Calculated properties

Q: What does DFT-r2SCAN give for Th diffusion along the coincidence interface of Ir(111) with N-terminated wurtzite AlN(000-1) (4:3 coincidence cell, rotation angle 30°, AlN strained by 1% and 1%) (remark: this method missed its lab check; an idealized interface; may depend on the cell's width)?
A: The thorium interstitial or interstitialcy migration barrier in the [-101] direction is 2.06 eV and the thorium interstitial or interstitialcy migration barrier in the [1-21] direction is 2.06 eV.